DFT results

Q: What does r2SCAN, with independent particles give for Ca3Gd2Bi3 (P6_3/mcm, no. 193)?
A: The film's extinction coefficient k at 365 nm is 2.25 and the film's refractive index n at 365 nm is 2.73.